DFT results

At the GGA-PBEsol level, Zn3SSe2 (Immm, #71) shows a volume per atom of 17 Å3/atom.

At the DFT-LDA level, Mg2In3GaO8 (R-3m) (-3.6% biaxial strain in the (11-20) plane, other dimensions held) shows a calculated min. direct gap of 2.284 eV.

At the r²SCAN level, ordered Zn0.75Cd0.25 (Pm-3m, #221) shows a calculated density of 7.877 g cm⁻³, a mean nearest-neighbor separation of 2.844 Å, an a-axis length of 4.022 Å and an average Zn-site bond length (12 nearest neighbors) of 2.844 Å.

At the DD-RSH-CAM level, MgIn2SnS4 (I-42m, #121) shows a calculated electronic band gap of 0.8 eV.

At the r2SCAN+D3(BJ)-ATM level, ordered Na2AgBr0.5Cl2.5 (Cmmm, #65) shows an average high-frequency dielectric constant of 3.146 and a mean long-wavelength refractive index of 1.774.

According to HSE, ordered In0.75Ga0.25P0.75Sb0.25 (Pmm2, #25) (remark: without LO-TO splitting) has a highest-frequency Γ mode without LO–TO splitting of 340 cm-1.

According to r²SCAN, In4N2PAs (Pm, #6) (+6.75% shear, axes [010] and [001]) has a lowest Γ-point phonon frequency excluding acoustic modes (imaginary reported as negative) of 44.57 cm-1.

According to rVV10, Hf3TaSe6Te2 (P2/m, #10) has a B0 of 34 GPa.

At the GGA-PBEsol level, KAlF2Cl2 (P4/mmm) shows a volume per atom of 18 Å3/atom.

At the GFN1-xTB (tight binding) level, zinc-blende GaN (under biaxial strain of +3% in the (110) plane) shows an energy difference ΔE with respect to the unstrained lattice of 13.76 meV atom⁻¹ and an average in-plane normal stress (+ tensile, − compressive) of 5.438 GPa.

At the PET-OMAD-S (machine-learned potential) level, YScV2O8 (I-4) shows a volume per atom of 11 Å3/atom.

According to GGA-PBEsol, RhPdNi2Ge2 (P4mm, #99) has a volume per atom of 13 Å3/atom.

According to rSCAN, NaLiHfF6 (P312, #149) has a calculated electronic band gap of 8.4 eV.

At the HSE level, ordered Zr0.5Ti0.5MoSi (P4mm, #99) (remark: doubtful: the cell is unstable against strain in DFT) shows an elastic stiffness coefficient c11 of 191.7 GPa, an elastic stiffness coefficient c12 of 238.9 GPa, an elastic stiffness coefficient c13 of 106.2 GPa, an elastic stiffness coefficient c33 of 380.5 GPa and an elastic stiffness coefficient c44 of 75.75 GPa.

At the PET-MAD-S 1.6+D3(BJ) (machine-learned potential) level, CdHgSe2 (Cm) (-1.5% biaxial strain in the (001) plane) shows a volume per atom of 29 Å3/atom.

According to r²SCAN, MgPb3SnS5 (R3m) (-1.2% uniaxial strain along [0001]) (remark: without LO-TO splitting) has a highest-frequency Γ mode without LO–TO splitting of 282 cm-1.

At the DFT-LDA level, Cu3Te (Pm-3m, #221) shows a DOS near EF (about ±0.2 eV) of 0.212 states/eV per atom and a Fermi-surface average of vF of 9.543 10⁵ m/s.

According to r²SCAN, La2YTi (Pmmm, #47) has a calculated density of 5.681 g cm⁻³, a mean nearest-neighbor separation of 3.360 Å, an a-axis length of 3.571 Å, a unit-cell edge length b of 3.580 Å, a length of lattice vector c of 9.479 Å and an average Ti-site bond length (12 nearest neighbors) of 3.385 Å.

According to HSE, CuMn2InTe4 (I-42m, #121) has a calculated electronic band gap of 1.9 eV.

According to PET-MAD-S 1.6 (machine-learned potential), ordered Cs0.75Rb0.25NaSe0.5Te0.5 (I4mm, #107) has a B0 of 18 GPa.

According to DFT-LDA, Ag2Pd3Sn2 (R3m, #160) has an enthalpy of formation of -0.4 eV per atom.

At the HSE level, Li2N3Br (P4/mbm, #127) shows a volume per atom of 15 Å3/atom.

According to rev-vdW-DF2, Ca2AuCu (P4/mmm, #123) has a DOS near EF (about ±0.2 eV) of 0.699 states/eV per atom and a Fermi-surface average of vF of 6.123 10⁵ m/s.

According to LAK, CuSnBi (P63mc, #186) (at 4 GPa) has a calculated electronic band gap of 0.0 eV.